Calculated properties

r2SCAN with HSE06 band edges gives Mg at the Cu position in AgAl2CuS4 (space group I-42m) (remark: further charges may be stable) a transition level (-/+) above Ev of 2.45 eV and a transition level (-/+) below Ec of 0.12 eV.